H2O adsorbed on Ru(0001) precovered with 1.3 dmbd per nm², 1.59 nm² cell, dmbd: 2,3-dimethylbutadiene by RPBE//rev-vdW-DF2 (remark: the same calculation in rev-vdW-DF2 missed its lab check on clean surfaces; the clean surface's cell may differ in width) → ΔE_ads relative to the clean surface (positive = weaker adsorption) 0.03 eV
N2H4 on MeCp-covered Rh(211) (MeCp coverage 1.7 nm⁻²), surface cell area 1.78 nm² by rev-vdW-DF2 (remark: this method missed its lab check on clean surfaces; the layer has a lower arrangement that the search missed; the clean surface's cell may differ in width) → ΔE_ads relative to the clean surface (positive = weaker adsorption) 0.27 eV
H2O adsorbed on Mo(110) already carrying 4.5 N(CH3)2 adsorbates per square nanometre, surface cell area 1.12 nm² by optB88-vdW//rev-vdW-DF2 (remark: the same calculation in rev-vdW-DF2 missed its lab check on clean surfaces; it binds differently on the clean surface) → ΔE_ads relative to the clean surface (positive = weaker adsorption) 0.39 eV